Calculated properties

According to harmonic transition-state theory on optB88-vdW//rev-vdW-DF2, the reaction Ru(acac)2(CO)2* → Ru(acac)(CO)2* + acac* on Ru(10-15) precovered with 5.9 CO per nm² (1.69 nm² cell, acac: acetylacetonate) (remark: the same calculation in rev-vdW-DF2 missed its lab check on clean surfaces' barriers; any barrier to entering the layer is left out; DFT didn't follow the whole path; may be too fast, as any rise to the separated fragments isn't counted) has a log10 of the reaction probability per collision from the gas (300 °C, if the layer doesn't block it) of 0.0.
According to r²SCAN ΔSCF, O on C's site next to Sc on Si's site in 4H-SiC (space group P63mc) (4H polytype, charge +1, on the C site with 4 Si at 1.88 to 1.90 Å and the Si site with 4 C at 1.88 to 1.89 Å, atom: Sc with 4 C at 2.09 to 2.93 Å and 1 O at 2.12 Å, part of the defect) (remark: such values missed their lab check, which had only other elements) has a core-level Sc 2p binding-energy shift (relative to Sc on Si's site at charge -1) of 1.58 eV, an initial-state part of the Sc 2p shift (relative to Sc on Si's site at charge -1) of 1.63 eV and a final-state (screening) part of the Sc 2p shift (relative to Sc on Si's site at charge -1) of -0.05 eV.
According to HSE06 on r²SCAN geometries, a Se vacancy in the core of a perfect screw dislocation in zinc(II) selenide (space group #216) (b = 1/2⟨110⟩, ξ ∥ ⟨110⟩, lowest-energy core among those found, 16.0 Å of line per defect) (remark: the same calculation in r2SCAN missed its lab check in Si; the core shifts or is rebuilt, so it depends on the defects' spacing) has a binding energy to the dislocation (positive if they attract, Fermi level 0.13 eV above the valence band) of 1.33 eV and a binding energy to the dislocation (positive if they attract, Fermi level 2.31 eV above the valence band) of 1.50 eV.
According to ωB97X-D3(BJ), the reactant complex of the gas-phase protolysis Rh(hfac)(CO)2 + HN(CH3)2 → Rh(N(CH3)2)(CO)2 + Hhfac (singlet; Hhfac: hexafluoroacetylacetone (enol), hfac: hexafluoroacetylacetonate) has a Rh-O distance (bond that the reaction breaks) of 2.08 Å, a Rh-O Mayer bond order (bond that the reaction breaks) of 0.40, a H-N distance (bond that the reaction breaks) of 1.02 Å, a H-N Mayer bond order (bond that the reaction breaks) of 0.92, a Rh-N distance (bond that the reaction forms) of 2.12 Å and a Rh-N Mayer bond order (bond that the reaction forms) of 0.41.
According to ωB97M-V/SMD//B3LYP-D4, the first intermediate in the aqueous cleavage of the Si-N bond of Si(OH)3-NHSi(OH)3 (a cluster model of silicon nitride) by HF2⁻ with NH4⁺ (3 further explicit waters, etchant at 1 mol/L, its parts already together, associative path; at this point: adduct) has a Si-N Wiberg bond order (bond to the leaving group) of 0.73, an intrinsic atomic orbital charge on the central Si of 1.87 e, an intrinsic atomic orbital charge on the leaving N of -1.22 e and a Si-F Wiberg bond order (new bond) of 0.49.
According to r²SCAN on HSE06 geometries, a substitutional Ge impurity next to a substitutional S impurity in diamond cubic silicon (charge +1, spin 1/2, about C3v symmetry, nucleus: S with 3 Si at 2.34 Å, part of the defect, 2.87 Å from the atom with the most spin) (remark: the isotropic part lacks core polarization) has an isotropic ³³S hyperfine coupling a of 196 MHz and an axial ³³S hyperfine coupling b (A∥ = a + 2b) of 0.52 MHz.
At the binary-encounter-Bethe (BEB) theory on G0W0 levels//ωB97X-D3(BJ) level, gaseous LaCl2I (name: dichloroiodolanthanum) (remark: not checked against measurements) shows a total electron-impact ionization cross section at 70 eV of 17.9 Å², a total electron-impact ionization cross section at 100 eV of 16.7 Å², a total electron-impact ionization cross section at 200 eV of 12.5 Å², a total electron-impact ionization cross section at 500 eV of 6.96 Å² and a total electron-impact ionization cross section at 1000 eV of 4.13 Å².
At the r²SCAN-D4/SMD//B3LYP-D4 level, the oxidation of the Ge–Si bond in the SiGe cluster model Ge(SiH3)3-SiH3 by HO2⁻ in water (3 extra explicit H2O, [etchant] = 1 M, multistep oxidation pathway) (remark: this method missed its lab check) shows a Gibbs energy of the second intermediate relative to the separated reactants (with the bond broken and nothing in its place, 25 °C) of 1.3 kJ/mol.
According to r²SCAN ΔSCF, an O atom (of a hydroxyl; neighbours Ga at 1.83 Å (which has 4 O), In at 2.19 Å (6 O); H at 0.974 Å; 0.97 Å from the defect) at interstitial H (charge -1; as a hydroxyl; nearest metals Ga at 2.5 Å, In at 2.7 Å, Ga at 2.8 Å, Ga at 3.0 Å and In at 3.1 Å) in amorphous oxide of In and Ga in the atomic ratio 1:2 (remark: a learned potential made the glass; metals trap two of the electrons, and in HSE06 such forms are almost never as stable as charge +1; without the cell's charged background, about 0.2 eV higher per unit of positive charge) has a core-level O 1s binding-energy shift (relative to its element's mean in the defect-free film) of 1.04 eV.
According to r²SCAN on r²SCAN+rVV10 geometries, a B atom (in B2H6; bonded to 3 H, and to O of the surface) of reacted B2H6 (rearranged) on hydroxylated m-HfO2(001) at a bridging OH coverage of 7.6 nm⁻² (0.95 nm⁻² coverage) (remark: other products may be lower) has a Bader charge of B (ground state) of 1.96 e, a Bader charge of B (with the core hole, counting its charge) of 0.58 e and an adsorbate's gain of Bader electrons with the core hole (which overstates the charge transfer) of 0.43.
At the DFT (r2SCAN) level, an O atom (bonded to 1 In and 3 Ga; to 3 Ga without the defect; 2.62 Å from the defect) at an O vacancy holding two H (charge +2; as one H on metal and a hydroxyl; the missing O was bonded to 2 In, 1 Ga and 1 Zn; nearest metals Zn at 1.8 Å, Ga at 1.9 Å, In at 2.8 Å, In at 2.8 Å and In at 3.2 Å) in a-In–Ga–Zn–O with cation ratio In:Ga:Zn = 3:2:1 (remark: such values missed their lab check; a learned potential made the glass; the sign means little, as η is near 1) shows a quadrupole coupling C_Q of ¹⁷O of 3.85 MHz and a field-gradient asymmetry η of 0.91.
According to hybrid DFT (HSE06), Mn on Zr's site in HfZrO4 (space group P21) (an ordered alloy) (remark: this method missed its lab check) has a lowest stable charge of -2 e.
According to hybrid DFT (HSE06), a Br atom occupying a Sb lattice site in zinc blende indium(III) antimonide (space group #216) (remark: this method missed its lab check) has a highest stable charge of 2 e and a lowest stable charge of 0.00 e.
At the r²SCAN with half a core hole level, an O atom (neighbours Ga at 1.79 Å (which has 4 O), Ga at 1.81 Å (5 O), Zn at 2.03 Å (4 O)) in amorphous oxide of Ga and Zn in the atomic ratio 1:1 (non-defective cell, melt-quench realization 3, spectrum broadened by 1 eV, photon energies calibrated using the experimental ZnO peak) (remark: such values missed their lab check; a learned potential made the glass) shows an onset of the O K-edge absorption (where the cross-section reaches 0.25 Mb) of 532.56 eV, a centroid of the O K-edge absorption (over 528 to 548 eV) of 539.66 eV, a peak energy of the O K-edge absorption (1st of 2 peaks) of 537.7 eV and a peak energy of the O K-edge absorption (2nd of 2 peaks) of 542.2 eV.
According to optB88-vdW//rev-vdW-DF2, SiH2I2* scission to SiHI2* + H* on Si-terminated PtSi (011) (axis convention b < a < c) precovered by 10.1 F nm⁻² (cell cross-section 1.58 nm^2) (remark: the same calculation in rev-vdW-DF2 missed its lab check on clean surfaces' barriers; the layer has a lower arrangement that the search missed; the surface itself rearranges; counts from the reactant's rearranged layer; the top may be too high, as its layer is in a higher form than the reactant's; may include a further rebuilding of the surface; any barrier to entering the layer is left out) has an energy of the transition state relative to the gas-phase reactant of -0.24 eV.
At the r²SCAN+rVV10 level, the reaction N-InMe2* + N2H4 → N-InMe(NHNH2)* + CH4 (co-reactant's ligand exchange; following N-H* + InMe3 → N-InMe2* + CH4; the grafted In is bonded to one N and two NH2 of the surface) on β-Si3N4(0001) functionalized with 6.0 NH2 and 6.0 NH per square nanometer (slab area 1.50 nm² per cell) (remark: not checked against measurements; includes a rearrangement of the surface; other bonds change too) shows an adsorption energy before reaction (negative if bound) of -0.76 eV.